Calculated properties

* hexagonal TaVN2 [P-6, #174]: MACE-MPA-0 (machine-learned potential) mean atomic volume 10 Å³/atom
* monoclinic GaAlNP [Cm, #8], (010)-plane biaxial strain: -1%: PBEsol mean atomic volume 15 Å³/atom